Calculated properties

HSE predicts that Hg3Zn3Se4Te2 (P3m1) (-1.5% uniaxial strain along [0001]) has a theoretical minimum direct band gap of 0.600 eV.
GGA-PBEsol predicts that ordered Ba0.5Sr0.5NiSn (Cm, no. 8) has a V/N of 25 A^3/atom.
PET-OMAD-S (machine-learned potential) predicts that Zn4Ag4Bi3Sb (I4mm) has a wavenumber of the lowest-lying optical phonon at the Brillouin zone centre (negative if imaginary) of 33.00 cm⁻¹.
r²SCAN gives VCo2Al (P4/mmm) an E_f of -0.4 eV per atom.
MACE-MPA-0 (machine-learned potential) gives Ba2BiVN4 (P4mm) a V/N of 18 A^3/atom.
r²SCAN gives Ta5Zr3N6 (C2/m, no. 12) a density of states within about 0.4 eV of the Fermi energy of 0.420 states/eV per atom, a polycrystalline shear modulus in the Voigt-Reuss-Hill approximation of 121.7 GPa, a VRH-averaged elastic modulus E of 318.8 GPa, a ν_VRH of 0.309, a polycrystalline longitudinal sound velocity of 6.060 km s⁻¹ and a transverse wave speed c_T in a polycrystalline solid of 3.183 km s⁻¹.
GGA-PBEsol predicts that HgCd2Se3 (P3m1, no. 156) has a V/N of 29 A^3/atom.
r2SCAN+D4 predicts that AlIn4N4Sb (R3m, no. 160) has a density of states within about 0.2 eV of the Fermi energy of 0.135 states/eV per atom.